Simulation summary

We ran HSE06 on r2SCAN geometries on a Ga atom (with a share of the trapped electrons; neighbours O at 1.85, 1.90 and 1.92 Å; nearest metal Ga at 2.45 Å; 1.62 Å from the defect) at an O vacancy with one H 2.1 Å away (charge -1; as H on metal; the missing O was bonded to 3 Ga; the metals nearest to the vacant site are Ga at 1.5 Å, Ga at 1.6 Å, Ga at 2.1 Å, Ga at 3.2 Å and Zn at 3.3 Å) in amorphous gallium zinc oxide with an atomic Ga:Zn ratio of 5:1 (remark: such values missed their lab check; a learned potential made the glass; metals trap two of the electrons) and found that its C_Q(⁷¹Ga) is -23.3 MHz and its EFG tensor asymmetry is 0.72. We ran HSE06 on r2SCAN geometries on a Ga atom (bonded to 5 O; 3.92 Å from the defect) (the lower in coupling of 2 such) at an O vacancy holding one H (charge +1; as H on metal; the missing O was bonded to 3 In and 1 Ga; nearest metals Ga at 1.9 Å, In at 2.1 Å, In at 2.3 Å, In at 2.7 Å and In at 3.6 Å) in amorphous indium gallium oxide with an atomic In:Ga ratio of 1:2 (remark: such values missed their lab check; a learned potential made the glass; the sign means little, as η is near 1) and found that its C_Q(⁷¹Ga) is -22.9 MHz. When a Ga atom (bonded to 6 O at 1.93 to 2.08 Å) in amorphous Ga2O3 (defect-free, quenched sample 8) is calculated with HSE06 on r2SCAN geometries (remark: such values missed their lab check; a learned potential made the glass), the C_Q(⁷¹Ga) is -8.0 MHz. We ran HSE06 on r2SCAN geometries on a Ga atom (bonded to 5 O; 2.49 Å from the defect) at an O vacancy with two H 4.2 and 7.2 Å away (charge +2; as one H on metal and a hydroxyl; the missing O was bonded to 3 Ga; the metals nearest to the vacant site are Ga at 1.9 Å, Ga at 2.2 Å, Ga at 2.3 Å, Ga at 3.0 Å and Ga at 3.0 Å) in amorphous indium gallium oxide with an atomic In:Ga ratio of 1:5 (remark: such values missed their lab check; a learned potential made the glass) and found that its C_Q(⁷¹Ga) is -36.0 MHz. When a Ga atom (bonded to 5 O; 3.28 Å from the defect) at an O vacancy holding one H (charge -1; as H on metal; the missing O was bonded to 1 In, 2 Ga and 1 Zn; nearest metals Ga at 1.7 Å, Zn at 2.1 Å, In at 2.3 Å, Ga at 2.6 Å and Ga at 3.4 Å) in In-Ga-Zn oxide (amorphous, 1:4:1 metal atomic ratio) is calculated with r2SCAN (remark: such values missed their lab check; a learned potential made the glass; metals trap two of the electrons, and in HSE06 such forms are almost never as stable as charge +1; includes a lasting rearrangement of the glass), the C_Q(⁷¹Ga) is 16.2 MHz and the EFG tensor asymmetry is 0.23. We ran r2SCAN on a Ga atom (bonded to 4 O; 3.73 Å from the defect) at an O vacancy (charge 0; the missing O was bonded to 1 In and 2 Ga; nearest metals Ga at 1.5 Å, In at 1.9 Å, Ga at 2.4 Å, Ga at 3.3 Å and Ga at 3.7 Å) in In-Ga-Zn oxide (amorphous, 2:3:1 metal atomic ratio) (remark: such values missed their lab check; a learned potential made the glass) and found that its C_Q(⁷¹Ga) is 16.5 MHz and its EFG tensor asymmetry is 0.62. We ran HSE06 on r2SCAN geometries on a Ga atom (bonded to 4 O at 1.84 to 1.88 Å) in amorphous gallium zinc oxide with an atomic Ga:Zn ratio of 1:1 (sample 5, generated by quenching, no defect introduced) (remark: such values missed their lab check; a learned potential made the glass) and found that its C_Q(⁷¹Ga) is 18.2 MHz. We ran r2SCAN on a Ga atom (bonded to 4 O; 3.66 Å from the defect) at an O vacancy holding one H (charge +1; as H on metal; the missing O was bonded to 2 Ga and 1 Zn; nearest metals Ga at 1.6 Å, Zn at 2.6 Å, Ga at 2.7 Å, Ga at 2.9 Å and Ga at 3.1 Å) in In-Ga-Zn oxide (amorphous, 1:2:1 metal atomic ratio) (remark: such values missed their lab check; a learned potential made the glass) and found that its C_Q(⁷¹Ga) is -21.0 MHz and its EFG tensor asymmetry is 0.71. We ran r2SCAN on a Ga atom (bonded to 4 O; 2.71 Å from the defect) at an O vacancy holding one H (charge +1; as H on metal; the missing O was bonded to 3 Ga; nearest metals Ga at 1.6 Å, Ga at 2.2 Å, Ga at 2.7 Å, Zn at 3.2 Å and Ga at 3.5 Å) in amorphous gallium zinc oxide with an atomic Ga:Zn ratio of 2:1 (remark: such values missed their lab check; a learned potential made the glass) and found that its C_Q(⁷¹Ga) is 41.3 MHz and its EFG tensor asymmetry is 0.38. We ran HSE06 on r2SCAN geometries on a Ga atom (bonded to 4 O; 3.76 Å from the defect) at interstitial H (charge -1; as a hydroxyl; nearest metals Ga at 2.5 Å, In at 2.6 Å, Zn at 2.6 Å, Zn at 3.0 Å and In at 3.1 Å) in amorphous In-Ga-Zn oxide (In:Ga:Zn = 3:2:1) (remark: such values missed their lab check; a learned potential made the glass; it may ionize in a larger cell; metals trap two of the electrons, and in HSE06 such forms are almost never as stable as charge +1; includes a lasting rearrangement of the glass) and found that its C_Q(⁷¹Ga) is 17.1 MHz.